crystal, system, method, remark, thermodynamic threshold energy at 0 K [eV]
"dissociative electron ionisation of an isolated OsOCl3 molecule into OsOCl2⁺, atomic chlorine and 2 outgoing electrons", -, ωB97M-V//ωB97X-D3(BJ), not checked against measurements, 11.74
ion-pair production in the gas phase (e + CHF2CF2CHF2 → CHF2⁺ + CHF2CF2⁻ + e), "parent molecule: 1,1,2,2,3,3-hexafluoropropane", ωB97M-V//ωB97X-D3(BJ), not checked against measurements, 10.92
gas-phase dissociative ionization e⁻ + InMe3(C2H4) → InMe3 + C2H4⁺ + 2 e⁻, -, B2GP-PLYP-D3(BJ)//ωB97X-D3(BJ), not checked against measurements, 10.56
"dissociative electron ionisation of an isolated MoOS molecule into MoO⁺, atomic sulfur and 2 outgoing electrons", -, r2SCAN-D4//ωB97X-D3(BJ), not checked against measurements; a ground state's spin is unsure, 12.59
gas-phase ion-pair formation e⁻ + AlMe2(NMe3) → AlMe2⁻ + NMe3⁺ + e⁻, -, ωB97M-V//ωB97X-D3(BJ), not checked against measurements, 7.76
gas-phase EI fragmentation pathway CF3SO3H + e⁻ → CF2SO2OH + F⁺ + 2e⁻, parent molecule: trifluoromethanesulfonic acid, ωB97M-V//ωB97X-D3(BJ), not checked against measurements, 22.68
reaction HfCl3(NSi2H6)(g) + e⁻ → HfCl2(NSi2H6)(g) + Cl⁻(g), -, PBE0-D3(BJ)//ωB97X-D3(BJ), not checked against measurements, 1.71
reaction Te(SiH3)Cl(g) + e⁻ → Te(SiH3)(g) + Cl⁻(g), -, B2GP-PLYP-D3(BJ)//ωB97X-D3(BJ), not checked against measurements, -1.06
gas-phase ion-pair formation e⁻ + InMe(NH2)2 → InMe(NH2)⁺ + NH2⁻ + e⁻, -, ωB97M-V//ωB97X-D3(BJ), not checked against measurements, 8.71
ion-pair production in the gas phase (e + CuH2 → CuH⁺ + H⁻ + e), -, CCSD(T)//ωB97X-D3(BJ), not checked against measurements, 9.97
the gas-phase dissociative ionization e⁻ + FeF2 → FeF + F⁺ + 2 e⁻, -, CCSD(T)//ωB97X-D3(BJ), not checked against measurements; a ground state's spin is unsure, 23.11
"OAc⁻ formation from gaseous Co(OAc)2 by electron-induced ion-pair dissociation, leaving Co(OAc)⁺", -, PBE0-D3(BJ)//ωB97X-D3(BJ), not checked against measurements, 8.87